[rev-vdW-DF2] the reaction MoBr4* → MoBr3* + Br* on Si-terminated tetragonal MoSi2(112) precovered with 6.5 CH3 per nm², 1.24 nm² cell (remark: the layer has a lower arrangement that the search missed; the surface itself rearranges; the layer rearranges into a higher form than its reference, and a lower one may exist; may include a further rebuilding of the surface): Mo–Br distance in the transition state, breaking bond = 3.13 angstrom, magnitude of the imaginary frequency at the transition state in the rigid-slab approximation = 35 cm-1, total net Bader charge of the adsorbed species in the TS geometry = -1.21 e, ZPE correction to Ea,fwd = 0.01 eV
[PBEsol ΔSCF on r2SCAN+rVV10 geometries] α-cristobalite SiO₂(101) surface with 4.9 single silanol groups per nm², C atom (in C6H18N3Zr; bonded to 3 H and N; one of 6 alike) of the adsorbed product of the step O-H* + Zr(NMe2)4 → O-Zr(NMe2)3* + HNMe2, surface coverage 0.61 nm⁻² (remark: not checked against measurements; the product may have lower forms): C 1s chemical shift relative to C bonded to 3 H and N in gaseous tetrakis(dimethylamido)zirconium, averaged over 8 such atoms = -0.25 eV
[harmonic transition-state theory on r2SCAN+rVV10//rev-vdW-DF2] SiH₃Cl(ads) → SiH₃(ads) + Cl(ads) over Cp-precovered (1.9 per nm²) Ni/Si-terminated NiSi(111), lateral cell area: 1.54 nm² (remark: the same calculation in rev-vdW-DF2 missed its lab check on clean surfaces' barriers): log10 of the reverse rate constant in s⁻¹ at 300 °C, per site at unit coverages = -2.2, common logarithm of the reaction probability per surface collision from the gas phase at 300 °C, layer blocking not included = -0.3
[r2SCAN+rVV10] (0001)-oriented β-Si₃N₄ covered by NH₂ and NH species at respective areal densities of 6.0 and 6.0 per nm², etch step (*N)2(*NH)SiCl + H2O(g) → (*N)2(*NH)Si(OH) + HCl(g) (H2O replacing Cl), 1.50 nm² slab model (remark: the saddle may be that of another motion): Si-O distance at the transition state (a bond that the reaction forms) = 3.03 Å, Cl-H distance at the transition state (a bond that the reaction forms) = 2.06 Å, scissile O–H bond length in the transition structure = 0.99 angstrom, scissile Si–Cl bond length in the transition structure = 3.77 angstrom
[RPBE + transition-state theory with a kT/h prefactor] model-3 C adatom dangling bond at a hollow site, backed by three Si, near the SiO₂ interface on polar 4H-SiC, 0.5 Å into the amorphous SiO2 from interface 1, the Si face, (0001), of 4H-SiC against SiO2, total charge 0, reaction: C• + H2 → C-H + H (remark: one path at one site in one model; the products have a lower arrangement; no saddle lies above both ends; the same calculation in HSE06 missed its lab check): log10(k_rev/s⁻¹) with zero-point energy correction at 125 °C = 10.4, log10(k_rev/s⁻¹) with zero-point energy correction at 400 °C = 11.6
[HSE06-D3(BJ)//r2SCAN+rVV10] GaF₃(011̄2) carrying one additional GaF₃ formula unit, reaction Ga(OCH3)2* + F* → GaF(OCH3)2(g) at the added Ga atom (originally bonded to 6 F), A = 2.01 nm² per surface cell (remark: not checked against measurements): energy required for desorption of the etch product = 3.58 eV
[PBEsol ΔSCF on r2SCAN geometries] 4H-silicon carbide, interstitial fluorine atom complexed with a germanium-for-silicon substitution, 4H polytype, charge -1, on the Si site with 4 C at 1.88 to 1.89 Å, atom: F with 3 Si at 1.87 Å and 6 C at 2.27 to 2.30 Å, part of the defect (remark: such values missed their lab check, which had only other elements): F 1s XPS chemical shift vs. F on the C site (q = +1) = -2.56 eV
[rev-vdW-DF2] H loss from cyclo[CH₂CH₂CH₂CH₂CH₂CH₂CH₂CH]* to the surface, giving cyclo[CH₂CH₂CH₂CH₂CH₂CH₂CHCH]* + H*, on Rh(100) (remark: not checked against measurements): ΔrE for separately adsorbed species = -0.61 eV
[harmonic transition-state theory on RPBE//rev-vdW-DF2] CH₃CH₂OH(a) → CH₃CHOH(a) + H(a) on the Mo(110) surface with a preadsorbed chlorine density of 8.9 atoms/nm², lateral cell area: 1.12 nm² (remark: the layer rearranges into a higher form than its reference, and a lower one may exist; an adsorbed state may be short-lived; only an estimate, as no saddle converged): log10 of the reverse rate constant in s⁻¹ at 300 °C, per site at unit coverages = 13.1
[DFT-r2SCAN] a-In-Zn-O (cation ratio In:Zn = 1:2), O atom (bonded to 1 In and 3 Zn at 1.93 to 2.18 Å), pristine, quenched model 5 (remark: such values missed their lab check; a learned potential made the glass): C_Q(¹⁷O) = -2.85 MHz, EFG asymmetry parameter η = 0.29
[PBE0-D3(BJ)/SMD//B3LYP-D4 with 12 explicit outer waters] aqueous-phase conversion of [Ru(C₃H₃O₄)(H₂O)₄]⁺ to [Ru(C₃H₂O₄)(H₂O)₄] with release of H⁺, ligand, in any protonation state: malonate (remark: the same calculation in ωB97M-V/SMD missed its lab check; the method's mean absolute error on like measurements is 2.2 log units): pKa value at 25 °C = 0.8
[HSE06 on r2SCAN+rVV10 geometries] layered hexagonal (held flat) Zn0.67Mg0.33O with Al on 4.17% of the cation sites and compensating vacancies on 2.08% of the cation sites, stress-free, one quasi-random Zn29Mg16Al2O48 cell (remark: not checked against measurements): ΔE vs. wurtzite (B4) = 51.4 meV per formula unit
[r2SCAN ΔSCF] zinc-blende CdTe (F-43m), In on Cd's site next to a vacancy of Cd, charge -1, atom: Te with 1 In at 2.77 Å and 2 Cd at 2.83 Å, 2.6 Å from the defect (remark: such values missed their lab check, which had only other elements): Te 3d binding energy shift with respect to the pristine bulk = -0.31 eV, initial-state Te 3d binding-energy shift with respect to the pristine crystal = -0.29 eV, screening contribution to the Te 3d binding-energy shift with respect to the pristine crystal = -0.02 eV
[r2SCAN+rVV10] short-circuited Ir(111)/Hf₀.₅Zr₀.₅O₂(111)/Ir(111) capacitor with the film in the ferroelectric Pca2_1 phase, 6 cation planes thick, ordered alloy, fcc Ir strained to fit the film, abrupt single-domain model, polarization counted from cubic fluorite, with 1/2 O removed and 1/2 N added for each outermost cation at its top interface (remark: not checked against measurements): interface-averaged electron Schottky barrier in the up-polarized state minus that in the down-polarized state = -0.22 eV, energy of the up-polarized state relative to the down-polarized state = 0.04 J m⁻², top electrode (TE) bias at which neither polarisation direction is energetically favoured (first-order approximation) = -0.07 V
[r2SCAN + T-matrix and Boltzmann transport] boron nitride (F4̄3m), interstitial molybdenum atom, with 1 × 10²⁰ cm⁻³ of charge-neutral defects (remark: this method missed its lab check): lattice thermal conductivity at 300 K with defect scattering from force-constant changes only (defect mass neglected) = 214 W/m-K
[PW6B95-D3(BJ)//ωB97X-D3(BJ)] gas-phase reaction between MoCl₅ and GeH₃ yielding MoCl₄ and GeH₃Cl by abstraction (remark: the same calculation in ωB97M-V missed its lab check on transition metals' reaction enthalpies): enthalpy change of the reaction at 298 K = -229.0 kJ mol⁻¹